Computed values

DFT (r2SCAN) gives In-for-Cu substitution at the (112)[1-10] symmetric tilt grain boundary in the θ phase CuAl2 (solute coverage of one atom per 0.83 nm²) (remark: not checked against measurements; a lower, rearranged form isn't counted; the fracture surfaces are metastable) a Rice-Wang change in work of separation per solute atom, solute at its most stable site on either fracture surface (negative if embrittling) of -1.73 eV, a Δ(2γ_int), solute at its most stable site on either fracture surface of -0.33 J/m² and an E_seg^FS (substitutional in bulk CuAl2 → lowest-energy site on either fracture surface, negative = bound) of -2.29 eV.
HSE06 on r2SCAN geometries predicts that an In atom (bonded to 4 O; 3.87 Å from the defect) at an O vacancy with one H 2.4 Å away (charge -1; as H on metal; the missing O was bonded to 2 In and 2 Zn; the metals nearest to the vacant site are In at 1.8 Å, Zn at 2.2 Å, In at 2.4 Å, Zn at 2.4 Å and Zn at 3.5 Å) in a-In-Zn-O (cation ratio In:Zn = 1:2) (remark: such values missed their lab check, which had only other elements; a learned potential made the glass; it may ionize in a larger cell; metals trap two of the electrons, and in HSE06 such forms are almost never as stable as charge +1) has a ¹¹⁵In quadrupolar coupling constant C_Q of 254 MHz.
DD-PBE0 on HSE06 geometries gives the Zn–Fe complex (ZnGa–FeGa) in beta-gallium oxide (charge -1, spin 5/2, on the Ga site with 4 O at a mean 1.84 Å and the Ga site with 6 O at a mean 2.00 Å, about C1 symmetry, nucleus: O with 2 Ga at 1.83 Å and 1 Fe at 1.97 Å, 1.97 Å from the atom with the most spin) a Fermi contact hyperfine coupling a_iso of ¹⁷O of -15.7 MHz, an anisotropic ¹⁷O hyperfine coupling constant b (A∥ = a + 2b) of -1.97 MHz, a ¹⁷O quadrupole coupling constant of 5.98 MHz and a Voronoi atomic spin population ρ of 0.098 electrons.
hybrid DFT (HSE06) predicts that the Li–Mn complex (Li_i–Mn_Ga) in alpha-gallium nitride (charge 0, spin 5/2, about Cs symmetry, nucleus: Ga with 4 N at 1.92 to 1.96 Å, 3.18 Å from the atom with the most spin, mean of 2 alike) (remark: the isotropic part lacks core polarization) has an A_iso(⁶⁹Ga) of 7.09 MHz and a Ga-69 dipolar hyperfine constant A_dip (A∥ = A_iso + 2A_dip) of 0.53 MHz.
rev-vdW-DF2 gives the band of the bend of NH bonded to two Si (mixed with the rock of CH3 bonded to N; antisymmetric Si-N stretch of NH bonded to two Si; one mode per cell) at the reacting site after the step N-H* + Hf(NMe2)4 → N-Hf(NMe2)3* + HNMe2 on amorphous Si3N4 surface terminated with 4.3 NH2 and 4.3 NH groups per nm² (computational cell 1.2 nm² in area) (remark: such values missed their lab check in r2SCAN+rVV10; one small patch, and a learned potential made the glass; the product may have lower forms) a band position (harmonic approximation) of 1064 cm^-1.
LDA on r2SCAN+rVV10 geometries predicts that a free-standing (001) film of 6 cation layers cut from monoclinic (P21/c) ZrO2 (2×1 cell, bare, doped with 1 La for Zr and 1 interstitial H per 54 Å² cell, dopants in the middle layers) (remark: not checked against measurements) has a dopant solution energy (H2O and hexagonal La2O3 consumed, monoclinic ZrO2 formed) of -0.174 eV per La and a magnitude of the change in the vacuum-level step ΔE_vac due to doping of 0.15 eV.
DFT (r2SCAN) predicts that an O atom (bonded to 1 Ga and 2 Zn; 2.82 Å from the defect) at an O vacancy holding one H (charge +1; as H on metal; the missing O was bonded to 2 Ga and 1 Zn; nearest metals Ga at 1.9 Å, Ga at 2.0 Å, Zn at 2.6 Å, Zn at 3.0 Å and Zn at 3.4 Å) in amorphous Ga-Zn oxide (Ga:Zn = 1:5) (remark: not checked against measurements; a learned potential made the glass; without the cell's charged background, about 0.2 eV higher per unit of positive charge; with the core hole its sign may differ) has an initial-state O 1s core-level binding energy shift relative to the O average in the defect-free film of 0.30 eV and an initial-state O 1s core-level binding energy shift relative to the same atom in the defect-free structure of 0.37 eV.
RPBE//rev-vdW-DF2 predicts that the reaction CoCl2* + Si* → CoCl* + SiCl* on Si-terminated CoSi2(111) precovered with 16.1 Si per nm² (slab area 1.12 × 10⁻¹⁴ cm² per cell) (remark: the barrier may be too low, as DFT didn't follow the whole path; DFT didn't follow the whole path) has an activation energy of the reverse reaction from the separately adsorbed products of 0.44 eV.
DFT (r2SCAN) gives an O atom (bonded to 4 In; 2.61 Å from the defect) at interstitial H (charge +1; as a hydroxyl; nearest metals In at 2.5 Å, In at 2.6 Å, In at 2.6 Å, In at 2.8 Å and In at 3.1 Å) in amorphous phase of In-Ga-Zn-O with 10:1:1 cation stoichiometry (remark: such values missed their lab check; a learned potential made the glass; includes a lasting rearrangement of the glass) a ¹⁷O quadrupole coupling C_Q (eQV_zz/h) of -3.56 MHz and an electric field gradient asymmetry parameter of 0.83.
hybrid DFT (HSE06) gives a vacant Si site near the interface of SiO2 on 4H-SiC(11-20) (d = 0.7 Å into 4H-SiC (interface 1), bonds to 3 C + 1 O) (remark: one site in one model; a metastable level; the defect moves or rebonds away from this site; includes a wider rearrangement of the stack; its rebonding leaves an atom further out short of a bond; this method missed its lab check; includes rebonding) a vertical transition level for charge -1 to 0 above the VBM of 4H-SiC of 2.17 eV, a relaxation energy after the vertical transition from charge -1 to 0 of 0.64 eV and a ΔQ (0/-1) of 12.3 amu^½ Å.
r2SCAN+rVV10 predicts that a gain peak (mostly the Si-H stretch of SiH3 bonded to Si; the higher in wavenumber of 2 such) in the infrared difference spectrum (after less before, reacting groups only, field normal to the surface, 20 cm-1 line width) of the step SiH3CH3(g) → SiH3* + CH3* (at two bonded surface atoms (bare Si and bare Si)) on otherwise hydrogen-terminated Si(110) surface (computational cell 1.3 nm² in area) (remark: not checked against measurements; the product may have lower forms) has an IR intensity gained per cell (single-line equivalent at equal height) of 1.2 km/mol.
LC-ωPBE-D3(BJ)/SMD//B3LYP-D4 predicts that the aqueous Ti(OH)3-OTi(OH)3 + HF reaction (Ti–O cleavage, TiO2 cluster model) (with 6 extra explicit water molecules and 1 M etchant, route where the new group first attaches to the metal) (remark: this method missed its lab check; the change with temperature is unreliable; the metal has fewer neighbors than in many solids, so may react far more easily than its film; the metal may hold too few waters; ωB97M-V's barriers on metals are below measured ones; forms with a further bridge, which can be much lower, were left out) has a log10 of the Eyring rate constant per bond (s⁻¹) at 80 °C and 1 M etchant of 8.3.
DFT (r2SCAN) gives an O atom (bonded to 2 Ga and 1 Zn; 3.87 Å from the defect) at an O vacancy holding one H (charge -1; as H on metal; the missing O was bonded to 3 Ga; nearest metals Ga at 1.6 Å, Ga at 1.7 Å, Ga at 2.1 Å, Ga at 3.2 Å and Ga at 3.6 Å) in a-Ga-Zn-O (cation ratio Ga:Zn = 5:1) (remark: not checked against measurements; a learned potential made the glass; metals trap two of the electrons; without the cell's charged background, about 0.2 eV higher per unit of positive charge; with the core hole its sign may differ) an initial-state O 1s core-level binding energy shift relative to the O average in the defect-free film of -0.25 eV and an initial-state O 1s core-level binding energy shift relative to the same atom in the defect-free structure of 0.09 eV.
PBE0-D3(BJ)//ωB97X-D3(BJ) gives the pre-reaction complex of the gas-phase ligand exchange SiH2I2 + Al(CH3)2Cl → SiHClI2 + AlH(CH3)2 (spin multiplicity 1) (remark: not checked against measurements) an enthalpy at 298 K with respect to the infinitely separated reactants of -35.5 kJ mol⁻¹.
PBEsol molecular dynamics gives one impact of a neutral 25 eV Ar atom on amorphous SiO2 with 4.1 Si-CH3 per nm² (incident along the normal, aimed at a point 0.1 Å from the middle of the widest gap between the top atoms, on a line that passes 1.83 Å from O 1.7 Å below the top and 1.53 Å from O 2.5 Å below the top, slab at 0 K) (remark: not checked against measurements; one trajectory, not a mean; a learned potential made the glass) an outgoing kinetic energy of the scattered argon projectile of 1.23 eV and an E_out/E_in for reflected Ar of 4.9 %.
hybrid DFT (HSE06) predicts that a-Ga-Zn-O (Ga:Zn = 1:1) containing an H_i defect (structure 4, 162 atoms per cell, E_F = E_C, μ = ½E(H2)) (remark: a learned potential made the glass; not checked against measurements; includes a lasting rearrangement of the glass) has a formation energy of a hydroxyl with two nearby trapped electrons at the most stable site in charge state -1 of 0.13 eV.
TASK on r2SCAN geometries gives orthorhombic MgZnO2 (Pmc2₁) doped with Ce at 3.12% of the Zn sites, i.e. 6.6×10²⁰ Ce per cm³ (ordered alloy, neutral dopants in a periodic supercell, undoped r2SCAN lattice parameters, without SOC) (remark: the same calculation in HSE06 missed its lab check) a calculated doping-induced band gap change between the host-like band edges of -0.019 eV.
hybrid DFT (HSE06) gives the N–N complex (NO–NO) in HZO (Pc, no. 7) (polar orthorhombic phase, Hf and Zr in alternate (001) planes, charge -1, spin 1/2, on the O site with 2 Hf and 1 Zr at a mean 2.11 Å and the O site with 2 Hf and 2 Zr at a mean 2.19 Å, about C1 symmetry, nucleus: O with 2 Zr at 2.14 to 2.26 Å and 2 Hf at 2.15 to 2.25 Å, 2.79 Å from the atom with the most spin) (remark: this charge is never the stable one) a PAW-sphere p spin population of the atom of 0.019 electrons.
DFT (r2SCAN) predicts that a Zn atom (neighbours O at 1.95, 1.97, 2.06 and 2.16 Å; nearest metal Zn at 2.55 Å; 3.5 Å from the defect) at an O vacancy holding one H (charge 0; as H on metal; the missing O was bonded to 1 In and 3 Zn; nearest metals Zn at 1.7 Å, Zn at 2.0 Å, Zn at 2.2 Å, In at 2.7 Å and Zn at 3.2 Å) in amorphous In-Zn oxide (In:Zn = 1:5) (remark: a learned potential made the glass) has a s-projected atomic spin population (PAW sphere) of 0.005 electrons, an atomic p spin population (PAW sphere) of 0.009 electrons and an atomic d spin population ρ_d within the PAW radius of 0.018 electrons.
DD-PBE0 on HSE06 geometries predicts that the vacancy–Y complex (VO–YZr) in zircon-type ZrSiO4 (charge 0, spin 1/2, about Cs symmetry, nucleus: Zr with 7 O at 2.08 to 2.25 Å, 3.14 Å from the atom with the most spin) (remark: this charge is never the stable one; the isotropic part is numerically unsure by about 3 MHz; the isotropic part lacks core polarization) has a ⁹¹Zr Fermi contact term A_iso of 3.90 MHz.
HSE06 on r2SCAN+rVV10 geometries gives Li/Nb co-doped zinc-blende GaN (4.17% Li and 4.17% Nb, as fractions of cation sites) (stress-free, Ga44Li2Nb2N48 SQS supercell, one configuration) (remark: not checked against measurements) an E − E_wz of 51.6 meV per formula unit.
LAK on r2SCAN geometries predicts that an O atom (bonded to 1 In, 1 Ga and 2 Zn at 1.91 to 2.21 Å) in amorphous phase of In-Ga-Zn-O with 2:1:3 cation stoichiometry (defect-free, melt-quenched sample 3) (remark: such values missed their lab check; a learned potential made the glass) has a ¹⁷O quadrupole coupling C_Q (eQV_zz/h) of 4.65 MHz.
DFT (r2SCAN) gives C substituting for Si at the coincidence interface of Si-terminated CoSi2(111) with bcc Ta(110) (area per solute 1.22 nm², surface cell ratio 5:8, relative rotation 24.7°, residual Ta strain 0.5% / -1.5%) (remark: this method missed its lab check; an idealized interface, with no sites tried inside the Ta; the conductor would break within itself first) an effect of solute on work of separation, per solute atom, Rice-Wang (positive = cohesion-enhancing, negative = embrittling), CoSi2-side fracture surface carrying the solute of 1.01 eV and a change in ideal work of separation per unit area on solute segregation, solute remaining on the CoSi2 surface of 0.13 J/m².
r2SCAN-D4//ωB97X-D3(BJ) predicts that the pre-reaction complex of the gas-phase ligand exchange ScHBr2 + BH3 → ScH2Br + BH2Br (spin multiplicity 1) (remark: not checked against measurements) has an enthalpy at 298 K with respect to the infinitely separated reactants of -255.5 kJ mol⁻¹.